Calculated properties

r2SCAN+U predicts that SrFe2(PO4)2·2H2O in C2/m, monoclinic has an E_f of -2.06 eV atom⁻¹.
DFT (r2SCAN) gives NiCs2H6 in Fm-3m, cubic an E_f of -0.27 eV atom⁻¹.
r2SCAN+rVV10 predicts that As2TeSe2 in R-3m has an E_f of -0.02 eV atom⁻¹.
r2SCAN+U gives Sn2CeCsBr8 in P-1, triclinic an E_f of -1.47 eV atom⁻¹.
DFT (r2SCAN) predicts that CsHgF2 in P21/c has an E_f of -2.07 eV atom⁻¹.
r2SCAN+rVV10 gives 2H-VTe2 in P63/mmc an E_f of -0.41 eV atom⁻¹.
DFT (r2SCAN) gives La2RaF8 in C2/m, monoclinic an E_f of -4.38 eV atom⁻¹.
DFT (r2SCAN) predicts that Sn2Ta5Si in I4/mcm, tetragonal has an E_f of -0.22 eV atom⁻¹.
DFT (r2SCAN) predicts that PtMoTi3 in Cmcm, orthorhombic has an E_f of -0.57 eV atom⁻¹.
DFT (r2SCAN) gives Ba2CaCu2 in P4/mbm an E_f of 0.04 eV atom⁻¹.
DFT (r2SCAN) gives Ga3Pt4MgSr2 in P-4m2, tetragonal an E_f of -0.93 eV atom⁻¹.
r2SCAN+rVV10 predicts that AuK4RbP2 in P6_3/mmc, hexagonal has an E_f of -0.48 eV atom⁻¹.